glassy Ga10Ge32Te20.3Se37.7 by a learned potential -> ρ_mass 4.845 g/cm³, atomic number density 33.974 atoms/nm³, mean coordination number (MCN) 2.962
glassy Si42.86N57.14 (at.%), silver on the silicon site, site-to-site average by HSE06 (remark: this method failed its lab check in oxides; a learned potential made the glass) -> effective correlation energy U_eff at q = -2 0.83 eV
amorphous Ge23Sb11Se42S24 by r2SCAN+rVV10 (remark: a learned potential made the glass; this method failed its lab check; its conductivities tend to be low) -> Allen-Feldman thermal conductivity at room temperature 0.150 W/m·K, thermal diffusivity α at room temperature 0.115 mm²/s
melt-quenched amorphous Ni50Ta12B38 by r2SCAN (remark: a learned potential made the glass; not converged) -> absolute Seebeck coefficient at room temperature 2.8 μV K⁻¹
glassy (TiO2)0.88(SiO2)0.12 by r2SCAN+rVV10 (remark: a learned potential made the glass; this method failed its lab check; its conductivities tend to be low) -> κAF(100 K) 0.517 W/m·K, κAF(150 K) 0.760 W/m·K, κAF(200 K) 0.937 W/m·K, κAF(250 K) 1.06 W/m·K, κAF(400 K) 1.28 W/m·K, κAF(500 K) 1.34 W/m·K
glassy Hf0.59Si0.23Y0.18O1.296N0.409 by r2SCAN+rVV10 (remark: a learned potential made the glass) -> average Born dynamical charge of hafnium 4.76 e, average Born dynamical charge of nitrogen -2.84 e, average Born dynamical charge of oxygen -2.41 e, average Born dynamical charge of silicon 3.43 e, average Born dynamical charge of yttrium 3.89 e
amorphous Ta68Al32 oxide by r2SCAN+rVV10 (remark: a learned potential made the glass) -> constant-volume specific heat (harmonic approximation, 100 K) 0.137 J g⁻¹ K⁻¹, constant-volume specific heat (harmonic approximation, 150 K) 0.206 J g⁻¹ K⁻¹, constant-volume specific heat (harmonic approximation, 200 K) 0.261 J g⁻¹ K⁻¹, constant-volume specific heat (harmonic approximation, 250 K) 0.305 J g⁻¹ K⁻¹, constant-volume specific heat (harmonic approximation, 300 K) 0.338 J g⁻¹ K⁻¹, constant-volume specific heat (harmonic approximation, 400 K) 0.383 J g⁻¹ K⁻¹
amorphous Sb18Ge17Te65 by r2SCAN+rVV10 (remark: a learned potential made the glass; this method failed its lab check; its conductivities tend to be low) -> κAF(100 K) 0.146 W/m·K, κAF(150 K) 0.152 W/m·K, κAF(200 K) 0.154 W/m·K, κAF(250 K) 0.155 W/m·K, κAF(400 K) 0.156 W/m·K, κAF(500 K) 0.156 W/m·K
glassy (HfO2)0.45(SiO2)0.28(MgO)0.18(TiO2)0.09 by r2SCAN (remark: a learned potential made the glass) -> static dielectric constant 13.626
glassy Si64C11H25 (at.%, 2.160 g/cm3) by r2SCAN+rVV10 (remark: a learned potential made the glass; the alloy has partly unmixed) -> pressure (p) 1.2 GPa
amorphous Ca70Zr30 by r2SCAN (remark: a learned potential made the glass; the alloy has partly unmixed; not converged) -> absolute Seebeck coefficient at room temperature 5.5 μV K⁻¹
glassy (ZnO)0.701(Ga2O3)0.188(Al2O3)0.11 by r2SCAN with HSE06's shift (remark: a learned potential made the glass) -> refractive index at 633 nm 1.898